Simulation summary

With rVV10, we obtain for C₂Br₄S₂ (P2₁/c) a formation energy of 0.07 eV per atom. Calculations on WCo₃In₂ (P4/mmm) with RPA@r2SCAN yield a formation energy of 0.19 eV per atom. With r2SCAN+D3(BJ), we obtain for CsKScInCl₆ (R3) (remark: doubtful: it includes the strain energy of another functional's geometry) a formation energy of -2.16 eV per atom. Calculations on InGa₂Ge (R3̄m) with hybrid DFT (HSE06) yield a formation energy of 0.18 eV per atom. Calculations on La₂PdAgGe₂ (P6̄m2) with hybrid DFT (HSE06) (remark: doubtful: it includes the strain energy of another functional's geometry) yield a formation energy of -0.89 eV per atom. Calculations on RhIn6 (P4/mmm) with DFT (r2SCAN) yield a formation energy of -0.14 eV per atom. Calculations on RuAl₂ (I4/mmm) with r2SCAN+SOC yield a formation energy of -0.75 eV per atom. Calculations on C3GeSi6 (R3m) with LAK (remark: doubtful: it includes the strain energy of another functional's geometry) yield a formation energy of 0.36 eV per atom. Calculations on Ag2ScBSe4 (I-4) with MACE-MPA-0 (machine-learned potential) yield a formation energy of -0.50 eV per atom. With WC, we obtain for MoPt₂Cu (P4/mmm) a formation energy of -0.30 eV per atom. With PET-OMat-S (machine-learned potential), we obtain for BeCdSnSiP₄ (I4̄) a formation energy of -0.18 eV per atom. With DFT (PBEsol), we obtain for CuSn₂ (Fm3̄m) a formation energy of -0.01 eV per atom.